With r2SCAN+rVV10, we obtain for HgAsP (P-1) a DOS at EF of 0.28 per eV per atom.
With r2SCAN+rVV10, we obtain for C14H20N2O3 (C2) an electron effective mass me* along the b direction of 2.6 mₑ.